Computed values

substitutional bismuth on an tantalum site in a-Ta2N, mean value over the sites sampled | r²SCAN (remark: a learned potential made the glass) | Bader charge on the Bi atom -0.26 e | atomic volume of Bi from Bader analysis 22.8 Å^3 | local magnetic moment of Bi 0.0 Bohr magnetons | shortest Bi–X distance (X = any atom) 2.61 angstrom
amorphous form of InGaZnO4, O atom (of a hydroxyl; neighbours Zn at 1.94 Å (which has 4 O), In at 2.14 Å (6 O), Zn at 2.14 Å (5 O); H at 0.986 Å; 0.99 Å from the defect) at interstitial H (charge +1; as a hydroxyl; nearest metals In at 2.4 Å, Zn at 2.5 Å, Zn at 2.6 Å, In at 2.6 Å and Ga at 2.7 Å) | r2SCAN with half a core hole (remark: such values missed their lab check; a learned potential made the glass) | O K-edge absorption onset shift relative to the same atom without the defect 2.75 eV | E_centroid(with defect) − E_centroid(without defect) for the same atom's O K-edge absorption 1.60 eV
(Y, V)-codoped t-ZrO2 (P42/nmc) with dopants on 3.12% and 3.12% of cation sites, respectively, stress-free, Zr30YVO64 SQS supercell, one configuration | r²SCAN (remark: the same calculation in r2SCAN+rVV10 missed its lab check) | ⟨ε^S⟩, static relative permittivity 46.3 | smallest principal value of ε_r^S (static) 20.2 | intermediate principal component of the static permittivity tensor (clamped) 58.2 | highest principal component of the static clamped-strain permittivity 60.4
MoO2Cl2 adsorbed on Mo(321) precovered with 10.8 O per nm², 1.11 nm² cell | rev-vdW-DF2 (remark: the layer rearranges into a higher form than its reference, and a lower one may exist; an adsorbed state may be short-lived) | minimum Mo(ads)-Mo(surf) bond distance 2.57 angstrom | d(Cl_ads–Mo_surf), shortest 2.52 angstrom | d(O_ads–Mo_surf), shortest 2.01 angstrom | length of the longest Mo-Cl bond within the adsorbed species 2.51 angstrom | length of the longest Mo-O bond within the adsorbed species 2.02 angstrom
adsorption structure of HfI4 on dehydrated a-SiO2 bearing 1.4 free OH nm⁻² and strained, surface-exposed silicon atoms, coverage 0.69 per nm², reacted: its Hf on 1 O, 1 of its I on 1 Si, inserted into a surface bond, and in the surface 1 Si-O bond opened | HSE06-D3//r2SCAN+rVV10 (remark: the same calculation in r2SCAN+rVV10 missed its lab check; one small patch, and a learned potential made the glass; the surface is metastable, as it has a lower form; other products may be lower) | reactive adsorption energy relative to the gas-phase molecule (negative = exothermic) -1.69 eV
near-interfacial V_O defect containing 2 added H atoms, a-HfO2 on a-InGa3Zn2O8, d_int = 2.5 Å (in a-InGa3Zn2O8, from interface #1) | HISS (remark: one site in one model; includes a wider rearrangement of the stack; a lower structure may be missing; the passivant doesn't stay bonded at the defect; not checked against measurements) | E_b relative to 2 free H atoms (positive if bound), E_F at the VBM of a-InGa3Zn2O8 12.67 eV | total binding energy with respect to 2 isolated H atoms (positive = stable), Fermi level at the middle of the a-InGa3Zn2O8 band gap 8.86 eV
(10-14) NiCl2, reaction Ni* + 2 Cl* + 2 Hdmae(g) → Ni vacancy + Ni(dmae)2(g) + 2 HCl(g) (dmae = 2-dimethylaminoethoxide) at a top Ni atom (originally bonded to 5 Cl), in-plane supercell area: 1.44 nm2 | RPBE//r2SCAN+rVV10 (remark: r2SCAN+rVV10 missed its lab check on which materials etch; another spin state is close in energy) | overall reaction energy, normalised to the number of atoms removed 1.76 eV
electron-induced loss of a singly charged bromine cation from gas-phase AsFBr2 leaving neutral AsFBr and 2 free electrons | B2GP-PLYP-D3(BJ)//ωB97X-D3(BJ) (remark: not checked against measurements) | thermochemical threshold E_th(0 K) 14.34 eV
a free-standing (100) film of 6 cation layers cut from brookite (Pbca) TiO2, indexed on a 9.2 × 5.4 × 5.1 Å cell, at -2% biaxial strain, bare | PBEsol on r2SCAN+rVV10 geometries (remark: not checked against measurements; these methods wrongly put other TiO2 phases below rutile) | energy relative to the bulk rutile (P42/mnm) phase without strain 300.8 meV per cation | energy of the equally strained crystal that it was cut from relative to the bulk rutile (P42/mnm) phase without strain -21.5 meV per cation
the reaction C2H2* → CHC* + H* on Ni/Si-terminated NiSi(010) (axes b < a < c) | harmonic transition-state theory on r2SCAN+rVV10//rev-vdW-DF2 (remark: the same calculation in rev-vdW-DF2 missed its lab check on barriers) | log10 of the rate constant of the forward reaction in s⁻¹ at 200 °C -1.6 | log10 of the rate constant of the forward reaction in s⁻¹ at 300 °C 1.0 | log10 of the rate constant of the forward reaction in s⁻¹ at 400 °C 2.8 | log10 of the site-normalized backward rate constant in s⁻¹ at unit coverages, 300 °C 5.5 | log10 of the fraction of gas-phase collisions with the surface that lead to reaction at 300 °C 0.0
interstitial H in a stack with an a-Al2O3 dielectric and Ru(0001) top and bottom electrodes, d = 1.1 Å from the electrode's outermost plane, interface 1, 10.5×10¹³ cm^-2 | LAK (remark: one site in one model; only its sign was checked against measurements) | electron barrier shift (positive for an increase in effective work function) 0.01 eV
In-Ga-Zn oxide (amorphous, 10:1:1 metal atomic ratio), O atom (bonded to 3 In; 2.70 Å from the defect) (the lower in coupling of 2 such) at an O vacancy (charge 0; the missing O was bonded to 3 In; nearest metals In at 1.8 Å, In at 2.3 Å, In at 2.3 Å, In at 3.1 Å and In at 3.6 Å) | LAK on r2SCAN geometries (remark: such values missed their lab check; a learned potential made the glass; it may ionize in a larger cell) | ¹⁷O QCC (C_Q) 4.46 MHz